{"formula": "bare Mo(110) substrate", "case": "ordered monolayer of the amine C12H27N (R-NH2 → RNH2*, R = dodecyl), areal density 4.09 nm⁻², 2-molecule supercell", "xc": "optB88-vdW on rev-vdW-DF2 geometries", "remark": "not checked against measurements", "ΔE_rxn per molecule (vs uncoated surface + gas, negative if favourable) [eV]": -2.39}
{"formula": "dissociative ionization of gaseous CoCl(NH2) into Co(NH2) + Cl⁺ + 2 e⁻ by electron impact", "xc": "r²SCAN-D4//ωB97X-D3(BJ)", "remark": "not checked against measurements; an electronic state is unsure", "0 K thermochemical limit for the reaction [eV]": 17.61}
{"formula": "Zn4/H-Si(111), with one H on every top Si atom", "case": "no reaction with the surface", "xc": "rev-vdW-DF2", "remark": "the same calculation in r2SCAN+rVV10 missed its lab check", "energy of the heaped or upright form less the flat-lying form [eV]": -0.18}
{"formula": "clean tungsten (110) surface", "case": "reaction Mo(MeCp)(CO)2(NO) → Mo(MeCp)(CO)(NO)* + CO* (Mo(MeCp)(CO)2(NO) = dicarbonyl(methylcyclopentadienyl)(nitrosyl)molybdenum), A = 1.13 nm² per cell", "xc": "rev-vdW-DF2//r²SCAN+rVV10", "remark": "r2SCAN+rVV10 missed its lab check on barriers; the adsorbed molecule has a nearly broken bond", "barrier height measured from the adsorbed state [eV]": 0.43}
{"formula": "an isolated pair of neutral Sc and Mo atoms", "case": "lowest electronic state found, head-on collision, by centre-of-mass energy", "xc": "scalar-relativistic r²SCAN", "remark": "not checked against measurements", "closest-approach distance at 1 eV [Å]": 1.691, "closest-approach distance at 3 eV [Å]": 1.610, "closest-approach distance at 10 eV [Å]": 1.452, "closest-approach distance at 30 eV [Å]": 1.264, "closest-approach distance at 100 eV [Å]": 1.022, "closest-approach distance at 300 eV [Å]": 0.803}
{"formula": "zinc-blende InP", "case": "germanium dopant on a phosphorus site, defect charge -1, concentration 1e20 cm⁻³, carrier-phonon scattering not included", "xc": "PBEsol (partly with r²SCAN force constants) + T-matrix and Boltzmann transport", "remark": "the same calculation in r2SCAN missed its lab check on dopants that give free carriers; the defect's scattering is probably a little low", "mode-averaged phonon-defect scattering rate at ν = 0.5 THz [ns⁻¹]": 0.020, "mode-averaged phonon-defect scattering rate at ν = 1 THz [ns⁻¹]": 0.69, "mode-averaged phonon-defect scattering rate at ν = 1.5 THz [ns⁻¹]": 36, "mode-averaged phonon-defect scattering rate at ν = 2 THz [ns⁻¹]": 37, "mode-averaged phonon-defect scattering rate at ν = 3 THz [ns⁻¹]": 1.7}
{"formula": "thermal ALD of RhAl on Al/Rh-terminated RhAl(110) from [RhCl(PF3)2]2, then AlH(CH3)2", "case": "doses: 10 Pa for 2 s then 100 Pa for 10 s, with 5 s purges", "xc": "a mean-field microkinetic model on rev-vdW-DF2 (worse than guessing on published processes)", "remark": "this model missed its lab check; growth from the precursor alone may be false; self-limited growth, off the film's composition, with solid C favoured", "net growth per cycle (GPC) of Al at 200 °C [atoms/nm²]": 1.6, "net growth per cycle (GPC) of Rh at 200 °C [atoms/nm²]": 23}
{"formula": "interstitial Pd inside the layer in free-standing monolayer 2H-MoS2", "xc": "r²SCAN+rVV10", "remark": "the same atoms are lower as another defect; such values missed their lab check", "trap level Et − Ev (2+/+) [eV]": -0.34, "trap depth Ec − Et (2+/+) [eV]": 2.10, "(+2/+1) transition level referenced to vacuum [eV]": -6.50, "trap level Et − Ev (+/0) [eV]": 0.61, "trap depth Ec − Et (+/0) [eV]": 1.15, "(+1/0) transition level referenced to vacuum [eV]": -5.55}
{"formula": "HCO* → CH* + O* on the Si-terminated (10-11) surface of hexagonal MoSi2", "xc": "r²SCAN+rVV10//rev-vdW-DF2", "remark": "not checked against measurements", "reaction energy relative to isolated adsorbed species, without coadsorbate interactions [eV]": -1.22}
{"formula": "wurtzite GaN with Be on 12.5% of the cation sites and Hf on 12.5% of the cation sites", "case": "stress-free, one quasi-random Ga36Be6Hf6N48 cell", "xc": "DFT-PBEsol", "remark": "not checked against measurements", "kt^2 [%]": 8.7}
{"formula": "SiHN(C(CH3)(NCH(CH3)2))(CH(CH3)2)/Co(0001)", "xc": "rev-vdW-DF2", "total net Bader charge summed over the adsorbate atoms [e]": 0.25, "adsorption-induced work function change at a coverage of one adsorbate per 1.33 nm² [eV]": -1.57, "wavenumber of the stiffest harmonic adsorbate mode [1/cm]": 3152}
{"formula": "Ge in place of one Ru atom 2.2 Å below the Ru/Si-terminated CsCl-type RuSi(110) surface", "xc": "r²SCAN+rVV10 on rescaled rev-vdW-DF2 geometries", "remark": "the same calculation in rev-vdW-DF2 missed its lab check on pure metals; metastable, as a structure with a displaced host atom lies lower", "formation energy of substitutional Ge on the Ru site (referenced to the elemental solids) [eV]": 3.59, "impurity segregation energy, E(this site) − E(same site type 4.2 Å deep) [eV]": -1.02}
{"formula": "gaseous RuO2(OSi(OH)3)2", "xc": "ωB97M-V//ωB97X-D3(BJ)", "triplet energy relative to the singlet state [kJ/mol]": 28.4}
{"formula": "cleavage by aqueous H3PO4 of the Si–O bond in the PSG cluster model Si(OH)3-OPO(OH)2", "case": "associative pathway, 3 additional explicit waters, etchant concentration 1 mol/L", "xc": "ωB97M-V/C-PCM//B3LYP-D4", "remark": "this method missed its lab check; the change with temperature is unreliable", "log10 of the Eyring rate constant per bond (s⁻¹) at 80 °C and 1 M etchant": 8.3, "log10 of the Eyring rate constant per bond (s⁻¹) at 160 °C and 1 M etchant": 6.9}
{"formula": "α-NbPt3", "case": "r2SCAN cell and atomic positions, with b > c > a", "xc": "PBEsol + Boltzmann transport with a constant mean free path", "remark": "the same calculation in r2SCAN missed its lab check; so anisotropic that a polycrystal's value can lie far from the mean", "weak-field ordinary Hall coefficient at 295 K with the magnetic field along the a axis [×10⁻¹⁰ m³/C]": 1.93, "ordinary Hall effect (OHE) coefficient in a weak b-axis magnetic field at 295 K (negative for electrons) [×10⁻¹⁰ m³/C]": 5.07, "ordinary Hall coefficient R0 in the low-field limit (T = 295 K, H ∥ c, negative for electrons) [×10⁻¹⁰ m³/C]": 2.06, "ordinary Hall coefficient R0 in the weak-field limit at 295 K, averaged over directions (negative for electron-like carriers) [×10⁻¹⁰ m³/C]": 3.02}
{"formula": "layer of NO adsorbed on the nitrogen-terminated (10-11) face of epsilon-TaN", "case": "in-plane cell area 1.12 nm²", "xc": "r²SCAN+rVV10//rev-vdW-DF2", "remark": "not checked against measurements; the surface itself rearranges; may be too high, as it was run without spin", "average chemisorption or physisorption energy per adsorbate at 5.4 per nm², negative if bound [eV]": -3.63}
{"formula": "zinc-blende Si0.5Ge0.5", "case": "complex of a vacant silicon site and a boron dopant on a silicon site, an ordered alloy, charge 0, spin 1/2, about Cs symmetry, nucleus: Si with 4 Ge at 2.41 Å, 6.1 Å from the atom with the most spin", "xc": "PBEsol on HSE06 geometries", "remark": "the isotropic part lacks core polarization", "isotropic part of the ²⁹Si hyperfine tensor [MHz]": -11.1, "b(²⁹Si) (A∥ = a + 2b) [MHz]": -1.44}
{"formula": "precursor complex in the gas-phase ligand metathesis of WBr5 with BH3 giving WHBr4 and BH2Br", "case": "in the doublet electronic state", "xc": "ωB97X-D3(BJ)", "tungsten–bromine distance for the bond that the reaction cleaves [Å]": 2.49, "Mayer bond order (MBO) of the W–Br bond cleaved during the reaction": 0.88, "boron–hydrogen distance for the bond that the reaction cleaves [Å]": 1.20, "Mayer bond order (MBO) of the B–H bond cleaved during the reaction": 0.95, "r(W–H) for the bond made in the reaction [Å]": 3.41, "MBO of the W–H bond that forms in the reaction": 0.00}
{"formula": "gas-phase dissociative ionization e⁻ + CuMe → Cu⁺ + CH3 + 2 e⁻", "xc": "B2GP-PLYP-D3(BJ)//ωB97X-D3(BJ)", "remark": "not checked against measurements", "0 K thermochemical limit for the reaction [eV]": 10.21}
{"formula": "amorphous InGaZnO4 (a-InGaZnO4)", "case": "Zn atom (bonded to 4 O at 1.90 to 2.01 Å), no defects, quench #8", "xc": "DFT-r2SCAN", "remark": "such values missed their lab check; a learned potential made the glass", "⁶⁷Zn quadrupolar coupling constant C_Q [MHz]": -12.8, "electric-field-gradient (EFG) asymmetry η": 0.39}
{"formula": "N replacing O near the amorphous SiO2/amorphous InGaZnO4 interface (structural model 2)", "case": "d_int = 6.4 Å (in a-InGaZnO4, from interface #1)", "xc": "DFT-r2SCAN", "remark": "one site in one model; a metastable level in HSE06; the glass itself may hold the carrier; the same calculation in HSE06 missed its lab check", "Et − Ev (0/-1), a-InGaZnO4 [eV]": 0.48}
{"formula": "NH* + O* → OH* + N* step on the Al-terminated (110) facet of Al3Ti", "xc": "optB88-vdW//rev-vdW-DF2", "remark": "not checked against measurements", "reaction energy relative to isolated adsorbed species, without coadsorbate interactions [eV]": 1.18}
{"formula": "a-Al2O3 with a surface OH coverage of 7.2 per nm²", "case": "reaction Mo(CO)6 → Mo(CO)5* + CO at a full inhibitor layer of trichloro(propyl)silane (bound by Si(nPr)Cl3 + H* → SiC3H7Cl2* + HCl; 2.7 per nm²), A = 1.11 nm² per cell", "xc": "rev-vdW-DF2//r²SCAN+rVV10", "remark": "not checked against measurements; a higher saddle may lie on the way; one patch of a glass that a learned potential made; the slab has a lower form", "transition-state level, with the zero of energy at the separated reactants [eV]": 2.92, "barrier height measured from the adsorbed state [eV]": 3.52}
{"formula": "cubic SiC", "sg": "F-43m", "case": "intrinsic-type stacking fault on the (111) plane", "xc": "LDA on r²SCAN geometries", "fault energy per unit area [mJ/m²]": 0.0}
{"formula": "SiOCH model surface of methylated a-SiO2 (2.8 Si-CH3/nm², 1.4 OH/nm²)", "case": "reaction O-H* + Ru(EtCp)2 → O-Ru(EtCp)* + EtCpH (Ru(EtCp)2 = bis(ethylcyclopentadienyl)ruthenium) at a full inhibitor layer of butyltrihydroxysilane (bound by Si(nBu)(OH)3 → SiC4H11O3* + H*; 2.8 per nm²), 1.45 nm² periodic slab, gas held at 10 Pa", "xc": "transition-state theory on r²SCAN+rVV10", "remark": "not checked against measurements; a higher saddle may lie on the way; a lower path may exist; one patch of a glass that a learned potential made; the slab may have a lower form; with estimated vibrations", "log10 of the pre-exponential factor for the reaction from the adsorbed state in s⁻¹ at 250 °C": 13.2, "common logarithm of the forward reaction rate coefficient (per second, from the adsorbed state) at 250 °C": -23.0}
{"formula": "TiO2:Al (rutile, 2 Al_Ti + 1 V_O in 16 f.u.)", "case": "lowest-energy arrangement identified, zero stress, space group Cm (No. 8), axes of the ideal rutile cell with a ≤ b", "xc": "DFT-PBEsol", "remark": "the same calculation in r2SCAN+rVV10 missed its lab check; functionals disagree on whether it's polar; the cell is polar, so this may be a frozen ferroelectric's response; undoped rutile TiO2 comes out much too soft", "soft-mode frequency (E ∥ a) [1/cm]": 65, "frequency of the soft mode polarized along b [1/cm]": 65, "soft-mode frequency (E ∥ c) [1/cm]": 65, "soft-mode share of the a-axis lattice permittivity": 0.26, "relative weight of the soft mode in the phonon part of the permittivity (E ∥ b)": 0.26, "ratio of the soft-mode dielectric strength to the ionic permittivity along c": 0.43}
{"formula": "AlHMe2 adsorbed on Ir(111), with a quarter layer of O in fcc hollows (2×2)", "case": "coverage 0.98 per nm², reacted: split into AlCH3 (on Ir and O), H (on Ir) and CH3 (on O), 1 Al-H and 1 Al-C bonds opened", "xc": "vdW-DF2", "shortest H(adsorbate)-Ir(surface) bond length [Å]": 1.65}
{"formula": "cubic Rh", "sg": "Fm-3m", "case": "interstitial nitrogen diffusion, p(NH3) = p(H2) = 1 bar, assuming a dilute solution and no compound formation", "xc": "PBEsol + harmonic transition-state theory on rescaled r²SCAN geometries and vibrations", "remark": "the same calculation in r2SCAN missed its lab check on diffusivities", "log10 permeability in atoms/(m·s) at 100 °C": -28.4, "log10 permeability in atoms/(m·s) at 400 °C": -5.1, "log10 permeability in atoms/(m·s) at 800 °C": 5.9}
{"formula": "AlClI2* dissociation to AlI2* + Cl* on the CoAl(110) surface exposing both Al and Co", "xc": "optB88-vdW//rev-vdW-DF2", "remark": "this method puts whole depositions too far uphill; an adsorbate has partly split; a bond is so stretched that an adsorbate may be little more than its pieces", "reaction energy relative to isolated adsorbed species, without coadsorbate interactions [eV]": 0.17}
{"formula": "Ru(C2H5)Cp(CO)2 adsorbed on Ru(0001) precovered with 10.1 O per nm²", "case": "1.59 nm² cell", "xc": "r²SCAN+rVV10//rev-vdW-DF2", "remark": "the same calculation in rev-vdW-DF2 missed its lab check on clean surfaces", "energy of adsorption (negative = exothermic) [eV]": -1.66, "shift in adsorption energy vs. the clean surface (positive if weaker) [eV]": 1.66}
{"formula": "amorphous indium gallium zinc oxide with an atomic ratio of In:Ga:Zn = 1:2:1", "case": "O atom (of a hydroxyl; neighbours Ga at 1.88 Å (which has 4 O), Ga at 2.04 Å (5 O); H at 0.966 Å; 0.97 Å from the defect) at interstitial H (charge -1; as a hydroxyl; nearest metals Ga at 2.5 Å, Ga at 2.6 Å, Ga at 2.9 Å, Ga at 3.0 Å and Zn at 3.2 Å)", "xc": "LAK on r²SCAN geometries", "remark": "such values missed their lab check; a learned potential made the glass; metals trap two of the electrons, and in HSE06 such forms are almost never as stable as charge +1; the sign means little, as η is near 1", "C_Q (e²qQ/h) of ¹⁷O [MHz]": 7.53, "electric-field-gradient (EFG) asymmetry η": 0.94}
{"formula": "gaseous ZnH(NMe2)", "case": "name: (dimethylamido)hydridozinc", "xc": "binary-encounter-Bethe (BEB) theory on Hartree-Fock orbitals with an ωB97M-V threshold", "remark": "not checked against measurements", "total electron-impact ionization cross section at 50 eV [Å²]": 10.5, "total electron-impact ionization cross section at 70 eV [Å²]": 11.2, "total electron-impact ionization cross section at 100 eV [Å²]": 11.0, "total electron-impact ionization cross section at 200 eV [Å²]": 9.05, "total electron-impact ionization cross section at 500 eV [Å²]": 5.62, "total electron-impact ionization cross section at 1000 eV [Å²]": 3.53}